r²SCAN+rVV10 run on IrPtGe2 in Pmn21 finished: calculated band gap = 0.0 eV
DFT (PBE) run on mercury zinc sulfide (HgZn3S4) in Cm, (010)-oriented surface, 5.9-Å-thick slab finished: calculated direct band gap = 2.083 eV
DFT-LDA run on Ga3AlAs3Sb in Amm2 finished: calculated energy separation between the highest filled and lowest empty states = 0.123 eV
DFT (PBE) run on hafnium titanium nitride (HfTi2N3) in I4/mmm finished: density of states N(E) averaged over approximately E_F ± 0.2 eV = 0.365 states/eV per atom
DFT (PBE) run on palladium nickel silicide (PdNiSi) in P31m, neutral palladium antisite on the silicon site (Pd_Si) (next to 3 Ni and 6 Pd), 27-atom supercell finished: average outward displacement of the defect's nearest neighbors = 0.140 Å, largest host-atom relaxation distance = 0.281 Å
DFT (PBEsol) run on GeSiC in P3m1 finished: length of lattice vector a = 3.304 Å, lattice parameter c = 8.744 Å
DFT (PBEsol) run on C54 TiGe2 finished: formation energy per atom = -0.5 eV atom⁻¹
PET-OMat-S (machine-learned potential) run on K2Ge2CS in P3m1, (11-20)-oriented surface, 5.2-Å-thick slab finished: E_surf = -0.2 J/m²